[hybrid DFT (HSE06)] V_O defect in the interface region of a-ZrO2 on a-Al2O3, 5.2 Å into the amorphous Al2O3 from interface 2, at a site bonded to 3 Al (remark: one site in one model; a metastable level; a lower structure may be missing; this method missed its lab check; includes rebonding): E − E_V of amorphous ZrO2 for the vertical +1 → +2 transition = 0.99 eV, ionic relaxation energy in charge state +2 after a vertical transition from charge state +1 = 3.10 eV, mass-weighted structural difference between the equilibrium geometries in charge states +2 and +1 = 12.7 amu^½ Å